First-principles data

trigonal CsSrDyCl6 (space group P312) by r2SCAN+rVV10 -> Dy–Cl nearest-neighbor distance 2.64 Å, Sr–Cl nearest-neighbor distance 2.88 Å, Cs–Cl nearest-neighbor distance 3.43 Å
trigonal Ba2IrIn6 (space group P-3m1) by r2SCAN meta-GGA -> Ir–In nearest-neighbor distance 2.71 Å, Ba–In nearest-neighbor distance 3.52 Å
triclinic C14H18Ag2I4N2 (space group P-1) by r2SCAN+rVV10 -> C–H nearest-neighbor distance 1.08 Å, C–N nearest-neighbor distance 1.35 Å, Ag–I nearest-neighbor distance 2.85 Å
tetragonal CaY2GaN (space group P4/mmm) by r2SCAN meta-GGA -> Ca–N nearest-neighbor distance 2.37 Å, Y–N nearest-neighbor distance 2.38 Å, Y–Ga nearest-neighbor distance 3.36 Å
Tl3MnCl7 (space group P4/mbm) by r2SCAN+U+rVV10 -> Mn–Cl nearest-neighbor distance 2.27 Å, Tl–Cl nearest-neighbor distance 3.18 Å
tetragonal CaNiO3 (space group I4/mcm) by r2SCAN+U -> Ni–O nearest-neighbor distance 1.88 Å, Ca–O nearest-neighbor distance 2.36 Å
Rb2SrMgI6 (space group R-3) by r2SCAN+rVV10 -> Mg–I nearest-neighbor distance 2.92 Å, Sr–I nearest-neighbor distance 3.23 Å, Rb–I nearest-neighbor distance 3.63 Å
V5FeRu6 (space group Cmmm) by r2SCAN meta-GGA -> V–Ru nearest-neighbor distance 2.55 Å, Fe–Ru nearest-neighbor distance 2.60 Å
Ba2GeSe2S2 (space group P21/m) by r2SCAN+rVV10 -> Ge–S nearest-neighbor distance 2.21 Å, Ge–Se nearest-neighbor distance 2.33 Å, Ba–S nearest-neighbor distance 3.08 Å
monoclinic Cs3Tl2PuO6 (space group C2/m) by r2SCAN+U -> Pu–O nearest-neighbor distance 1.92 Å, Tl–O nearest-neighbor distance 2.53 Å, Cs–O nearest-neighbor distance 2.90 Å
SnTaS2 (space group P-6m2) by r2SCAN meta-GGA -> Ta–S nearest-neighbor distance 2.47 Å, Sn–S nearest-neighbor distance 2.83 Å
MgIn6Bi (space group C2/m) by r2SCAN meta-GGA -> shortest In–In distance 2.95 Å, Mg–In nearest-neighbor distance 2.96 Å, In–Bi nearest-neighbor distance 3.03 Å
rhombohedral Y2Ag5Zn12 (space group R-3m) by r2SCAN meta-GGA -> shortest Zn–Zn distance 2.54 Å, Ag–Zn nearest-neighbor distance 2.61 Å, shortest Ag–Ag distance 2.73 Å, Y–Ag nearest-neighbor distance 3.15 Å
monoclinic Yb2CoFeO6 (space group C2/m) by r2SCAN+U -> Co–O nearest-neighbor distance 1.89 Å, Fe–O nearest-neighbor distance 1.98 Å, Yb–O nearest-neighbor distance 2.20 Å
Ca8Pd2Au3 (space group Cmmm) by r2SCAN meta-GGA -> Ca–Pd nearest-neighbor distance 3.06 Å, Ca–Au nearest-neighbor distance 3.07 Å
monoclinic C6H2Cl4 (space group P21/c) by r2SCAN+rVV10 -> C–H nearest-neighbor distance 1.08 Å, shortest C–C distance 1.39 Å, C–Cl nearest-neighbor distance 1.72 Å
hexagonal SrZnSi (space group P-6m2) by r2SCAN meta-GGA -> Zn–Si nearest-neighbor distance 2.44 Å, Sr–Zn nearest-neighbor distance 3.37 Å
Gd3Mn2C6 (space group P63/m) by r2SCAN meta-GGA -> shortest C–C distance 1.36 Å, Mn–C nearest-neighbor distance 1.84 Å, Gd–C nearest-neighbor distance 2.49 Å
monoclinic Na2Cu3(SeO3)4·4H2O (space group P21/c) by r2SCAN meta-GGA -> H–O nearest-neighbor distance 0.98 Å, Se–O nearest-neighbor distance 1.68 Å, Cu–O nearest-neighbor distance 1.94 Å, Na–O nearest-neighbor distance 2.34 Å
UNi5Ge3 (space group Pnma) by r2SCAN meta-GGA -> Ni–Ge nearest-neighbor distance 2.32 Å, U–Ni nearest-neighbor distance 2.94 Å
Rb3Tl2AgCl6 (space group C2/m) by r2SCAN+rVV10 -> Ag–Cl nearest-neighbor distance 2.85 Å, Tl–Cl nearest-neighbor distance 3.15 Å, Rb–Cl nearest-neighbor distance 3.17 Å
monoclinic Rb4N2Br3 (space group C2/c) by r2SCAN+rVV10 -> shortest N–N distance 1.17 Å, Rb–N nearest-neighbor distance 2.92 Å, Rb–Br nearest-neighbor distance 3.31 Å
monoclinic Ba3CrHf2O9 (space group C2/m) by r2SCAN+U -> Cr–O nearest-neighbor distance 1.93 Å, Hf–O nearest-neighbor distance 2.06 Å, Ba–O nearest-neighbor distance 2.83 Å
monoclinic Ba5CaAu3 (space group P2/m) by r2SCAN meta-GGA -> Ca–Au nearest-neighbor distance 3.00 Å, Ba–Au nearest-neighbor distance 3.25 Å